With transition-state theory on PBE0-D3(BJ), we obtain for the gas-phase reaction Ta(vinyl)Cl4 → TaHCl4 + C2H2 (remark: not checked against measurements; the saddle lies below the separated products) a log10 k_uni (s⁻¹) in the high-pressure limit at 200 °C of -6.8, a log10 k_uni (s⁻¹) in the high-pressure limit at 300 °C of -3.3 and a log10 k_uni (s⁻¹) in the high-pressure limit at 400 °C of -0.8.
Calculations on the gas-phase reaction BH2(NiPr2) → BH3 + iPrN=CMe2 with transition-state theory on CCSD(T)//PBE0-D3(BJ) (remark: not checked against measurements; the saddle lies below the separated products) yield a log10 k_uni (s⁻¹) in the high-pressure limit at 200 °C of -8.0, a log10 k_uni (s⁻¹) in the high-pressure limit at 300 °C of -4.2 and a log10 k_uni (s⁻¹) in the high-pressure limit at 400 °C of -1.5.
Calculations on the gas-phase reaction HfCl3(NiPr2) → HfCl3(NHiPr) + propene with transition-state theory on CCSD(T)//PBE0-D3(BJ) (remark: not checked against measurements) yield a log10 k_uni (s⁻¹) in the high-pressure limit at 200 °C of -17.4, a log10 k_uni (s⁻¹) in the high-pressure limit at 300 °C of -11.9 and a log10 k_uni (s⁻¹) in the high-pressure limit at 400 °C of -8.0.
Calculations on the gas-phase reaction InEt → InH + C2H4 with transition-state theory on ωB97M(2)//PBE0-D3(BJ) (remark: not checked against measurements) yield a log10 k_uni (s⁻¹) in the high-pressure limit at 200 °C of 0.8, a log10 k_uni (s⁻¹) in the high-pressure limit at 300 °C of 2.9 and a log10 k_uni (s⁻¹) in the high-pressure limit at 400 °C of 4.4.